First-principles data

GeSiO4 (No. 20) by PBEsol => mass density 3.114 g cm⁻³, mean distance to the closest neighbouring atom 1.649 Å, length of lattice vector a 7.076 Å, b-axis length 7.080 Å, lattice parameter c 7.013 Å, average distance between Ge and its 4 nearest neighbours 1.742 Å
Li2IrGa (No. 216), Hg_Ga defect, 1 of 8 replaced by PBE => electronic DOS in a window of about ±0.4 eV centered on the Fermi energy 0.290 states/eV per atom
Ni3Al5 (No. 12) by PBEsol => electronic DOS in a window of about ±0.4 eV centered on the Fermi energy 0.408 states/eV per atom
strontium digallide (SrGa2) (No. 191), K_Sr defect, 1 of 8 replaced by PBEsol => substitutional energy 1.54 eV
Ga2AlAs3 (P3m1), (11-20) surface, 6.0 Å film by WC => VBM depth below vacuum 5.11 eV
TaNbCo4 (No. 216) by PBEsol => length of lattice vector a 6.637 Å
HfZr3Pt4Ge4 (No. 215) by PET-OMat-S (machine-learned potential) => bulk modulus K 142 GPa
γ-MoC (P-6m2), (11-20) surface, 7.3 Å film by PBE => E_surf 3.29 J/m^2
Co2NiSi6(11-20) slab (No. 164), film 3.8 angstroms in thickness by PBEsol => electronic DOS in a window of about ±0.2 eV centered on the Fermi energy 0.486 states/eV per atom
GaTe, sheet by PBE+D3 => electron affinity (EA) 3.59 eV
BaPbZr2O6 (No. 38), neutral Pb_i defect, supercell of 30 atoms by PBEsol => maximum atomic displacement in the host lattice 1.096 Å
NbMoAl6 (No. 123), Ge_Al defect (next to 8 Al and 4 Mo), 1 of 24 replaced by PBEsol (remark: doubtful: it includes the strain energy of another functional's geometry) => substitutional energy 0.80 eV